{"compound": "In3GaTe4", "space_group": "Pmmm", "system": "-1.6% uniaxial strain along [010]", "method": "r²SCAN", "longest distance from Te to its first shell of neighbours [Å]": 3.119, "mean transverse strain [%]": 0.397}
{"compound": "Sc2Se2Te", "space_group": "Immm", "system": "under biaxial strain of +0.5% in the (001) plane", "method": "HSE", "longest distance from Te to its first shell of neighbours [Å]": 2.907, "strain normal to the (001) plane [%]": -0.380}
{"compound": "TiTe3", "space_group": "P2_1/m", "system": "uniaxially strained by -1.5% along [100]", "method": "r²SCAN+D3(BJ)", "longest distance from Te to its first shell of neighbours [Å]": 3.206, "mean transverse strain [%]": 0.254}
{"compound": "MnP-type ZrTe", "space_group": "Pnma", "method": "r²SCAN", "longest distance from Te to its first shell of neighbours [Å]": 3.095}
{"compound": "C5H10N2Te2", "space_group": "C2/c", "system": "at 6 gigapascals", "method": "r²SCAN+D3(BJ)", "longest distance from Te to its first shell of neighbours [Å]": 2.216, "change in volume [%]": -20.45}
{"compound": "PbHgTe2", "space_group": "C2/m", "system": "-2.4% biaxial strain in the (010) plane", "method": "r²SCAN", "longest distance from Te to its first shell of neighbours [Å]": 3.423, "strain normal to the (010) plane [%]": 4.033}
{"compound": "Sc2S2Te", "space_group": "Immm", "system": "under biaxial strain of +1.5% in the (001) plane", "method": "HSE", "longest distance from Te to its first shell of neighbours [Å]": 2.914, "strain normal to the (001) plane [%]": -1.146}
{"compound": "Hf4ZrS8Te2", "space_group": "C2/m", "system": "at 0.5 gigapascals", "method": "r²SCAN+D3(BJ)", "longest distance from Te to its first shell of neighbours [Å]": 2.864, "change in volume [%]": -2.403}
{"compound": "VPtSe3Te", "space_group": "Cm", "system": "+2% biaxial strain in the (100) plane", "method": "r²SCAN+D3(BJ)", "longest distance from Te to its first shell of neighbours [Å]": 2.791, "strain normal to the (100) plane [%]": -2.935}
{"compound": "Cu2HfTe3", "space_group": "C2/m", "system": "-1.2% uniaxial strain along [100]", "method": "HSE", "longest distance from Te to its first shell of neighbours [Å]": 3.077, "mean transverse strain [%]": 0.235}
{"compound": "Pd2TeSe3", "space_group": "Pc", "system": "under biaxial strain of +0.75% in the (010) plane", "method": "rev-vdW-DF2", "longest distance from Te to its first shell of neighbours [Å]": 2.702, "strain normal to the (010) plane [%]": -0.857}
{"compound": "Mg4WTe3O16", "space_group": "C2", "system": "under biaxial strain of -2% in the (001) plane", "method": "HSE", "longest distance from Te to its first shell of neighbours [Å]": 2.003, "strain normal to the (001) plane [%]": 1.147}
{"compound": "Zn6SSe2Te3", "space_group": "Pm", "system": "+3% biaxial strain in the (001) plane", "method": "GGA-PBEsol", "longest distance from Te to its first shell of neighbours [Å]": 2.706, "strain normal to the (001) plane [%]": -1.817}
{"compound": "Ga4TeSe3", "space_group": "Cm", "system": "uniaxially strained by +2.4% along [010]", "method": "r²SCAN+D3(BJ)", "longest distance from Te to its first shell of neighbours [Å]": 2.643, "mean transverse strain [%]": -0.622}
{"compound": "MgCdZnHgTe4", "space_group": "Pmm2", "system": "uniaxially strained by -1% along [010]", "method": "r²SCAN", "longest distance from Te to its first shell of neighbours [Å]": 2.833, "mean transverse strain [%]": 0.315}
{"compound": "Bi2TeO6", "space_group": "Cmce", "system": "at 3 GPa", "method": "r²SCAN", "longest distance from Te to its first shell of neighbours [Å]": 1.945, "change in volume [%]": -2.357}
{"compound": "C2N2Te3", "space_group": "Pnma", "system": "under biaxial strain of +1.2% in the (100) plane", "method": "r²SCAN+D3(BJ)", "longest distance from Te to its first shell of neighbours [Å]": 2.733, "strain normal to the (100) plane [%]": -0.867}
{"compound": "Rb2TeSeS4", "space_group": "P1", "system": "uniaxially strained by +1.2% along [001]", "method": "HSE", "longest distance from Te to its first shell of neighbours [Å]": 2.850, "mean transverse strain [%]": -0.400}
{"compound": "K2SrCd2Te4", "space_group": "C2/m", "system": "-1.6% biaxial strain in the (010) plane", "method": "HSE", "longest distance from Te to its first shell of neighbours [Å]": 2.970, "strain normal to the (010) plane [%]": 0.702}
{"compound": "Pb3MgHg2Te6", "space_group": "Cmmm", "system": "at 8 gigapascals", "method": "r²SCAN", "longest distance from Te to its first shell of neighbours [Å]": 3.104, "change in volume [%]": -12.47}
{"compound": "Ag2GeSiTe4", "space_group": "Fmm2", "system": "-1% uniaxial strain along [001]", "method": "HSE", "longest distance from Te to its first shell of neighbours [Å]": 2.919}
{"compound": "Sb2STe2", "space_group": "Cm", "system": "at 6 GPa", "method": "r²SCAN+D3(BJ)", "longest distance from Te to its first shell of neighbours [Å]": 3.156, "change in volume [%]": -14.67}
{"compound": "Mn3AlTe6", "space_group": "Pm", "system": "at 4.5 gigapascals", "method": "GGA-PBEsol", "longest distance from Te to its first shell of neighbours [Å]": 2.813, "change in volume [%]": -10.69}
{"compound": "Mg2CdZnTe4", "space_group": "Cm", "system": "uniaxially strained by -0.5% along [001]", "method": "HSE", "longest distance from Te to its first shell of neighbours [Å]": 2.839}